First-principles data

compound; case; method; remark; result
amorphous In-Zn-O with In:Zn = 2:1; "O atom (bonded to 2 In and 2 Zn; 2.92 Å from the defect) at an O vacancy (charge +2; the missing O was bonded to 4 In; nearest metals In at 2.4 Å, In at 2.4 Å, In at 2.7 Å, In at 2.9 Å and Zn at 3.6 Å)"; DFT-r2SCAN; "such values missed their lab check; a learned potential made the glass"; "quadrupole coupling C_Q of ¹⁷O 4.10 MHz; field-gradient asymmetry η 0.28"
Ga2O3 in the amorphous state; "O atom (bonded to 3 Ga; 3.01 Å from the defect) (the higher in coupling of 2 such) at an O vacancy holding one H (charge -1; as H on metal; the missing O was bonded to 3 Ga; nearest metals Ga at 1.7 Å, Ga at 1.7 Å, Ga at 2.0 Å, Ga at 3.3 Å and Ga at 3.3 Å)"; DFT-r2SCAN; "such values missed their lab check; a learned potential made the glass; metals trap two of the electrons"; "quadrupole coupling C_Q of ¹⁷O 6.27 MHz; field-gradient asymmetry η 0.24"
amorphous In-Ga-O with In:Ga = 2:1; "O atom (bonded to 3 In; 3.61 Å from the defect) at an O vacancy (charge +2; the missing O was bonded to 2 In and 1 Ga; nearest metals In at 2.2 Å, In at 2.2 Å, Ga at 2.9 Å, In at 3.1 Å and Ga at 3.2 Å)"; DFT-r2SCAN; "such values missed their lab check; a learned potential made the glass"; "quadrupole coupling C_Q of ¹⁷O 6.30 MHz; field-gradient asymmetry η 0.22"
amorphous In-Ga-O with In:Ga = 3:1; "O atom (bonded to 3 In; to 3 In and 1 Ga without the defect; 1.70 Å from the defect) at an O vacancy (charge +2; the missing O was bonded to 4 In; nearest metals In at 2.1 Å, In at 2.2 Å, In at 2.4 Å, In at 2.6 Å and In at 3.5 Å)"; LAK on r2SCAN geometries; "such values missed their lab check; a learned potential made the glass; the structure isn't a minimum in HSE06"; quadrupole coupling C_Q of ¹⁷O 4.59 MHz
amorphous In-Ga-Zn oxide (In:Ga:Zn = 3:2:1); O atom (bonded to 1 In, 1 Ga and 1 Zn at 1.89 to 2.09 Å), defect-free, quenched sample 5; HSE06 on r2SCAN geometries; "such values missed their lab check; a learned potential made the glass"; quadrupole coupling C_Q of ¹⁷O 5.60 MHz
amorphous In-Ga-Zn oxide (In:Ga:Zn = 1:4:1); "O atom (bonded to 4 Ga; 2.59 Å from the defect) at an O vacancy holding two H (charge +2; as one H on metal and a hydroxyl; the missing O was bonded to 2 Ga and 1 Zn; nearest metals Ga at 1.8 Å, Ga at 1.9 Å, Zn at 2.6 Å, Ga at 2.9 Å and Ga at 3.7 Å)"; HSE06 on r2SCAN geometries; "such values missed their lab check; a learned potential made the glass; the sign means little, as η is near 1"; quadrupole coupling C_Q of ¹⁷O 1.35 MHz
a-InGaZnO4 cooled at a rate of 270 × 10¹² K/s; "O atom (bonded to 2 In and 2 Zn; to 3 In and 1 Zn without the defect; 2.26 Å from the defect) at an O vacancy with one H 4.6 Å away (charge +1; as H on metal; the missing O was bonded to 1 In and 3 Zn; the metals nearest to the vacant site are Zn at 1.9 Å, Zn at 2.3 Å, In at 2.6 Å, Zn at 2.9 Å and Ga at 3.2 Å)"; HSE06 on r2SCAN geometries; "such values missed their lab check; a learned potential made the glass; includes a lasting rearrangement of the glass"; quadrupole coupling C_Q of ¹⁷O 2.77 MHz
amorphous mixed oxide of indium, gallium and zinc in the atomic proportions 3:1:1; "O atom (bonded to 1 In and 3 Zn; 2.62 Å from the defect) at interstitial H (charge -1; as H on metal; nearest metals Zn at 1.6 Å, In at 1.9 Å, In at 2.3 Å, Zn at 3.0 Å and Zn at 3.5 Å)"; LAK on r2SCAN geometries; "such values missed their lab check; a learned potential made the glass; usually not the lowest form at this charge"; quadrupole coupling C_Q of ¹⁷O -0.63 MHz